Computed values

tetragonal Ti2NbBi [P4_2/mmc], wavelength: 633, thickness: 10 / DFT (PBEsol) / average C_abs/V of a small sphere in water (λ = 400–700 nm) 12.9 μm² per μm³ / average C_abs/V of a small sphere in water (λ = 700–1350 nm) 4.62 μm² per μm³ / mean interband contribution to Im ε between 800 and 2500 nm 38.3
Cr3AlB4 [Pmmm] / DFT (r2SCAN) / average C_abs/V of a small sphere in water (λ = 400–700 nm) 13.5 μm² per μm³
Y4In2O [I4/mmm] / DFT (r2SCAN) / average C_abs/V of a small sphere in water (λ = 400–700 nm) 23.5 μm² per μm³
tetragonal palladium(II) selenide (PdSe) [P4_2/m] / DFT (r2SCAN) / average C_abs/V of a small sphere in water (λ = 400–700 nm) 13.9 μm² per μm³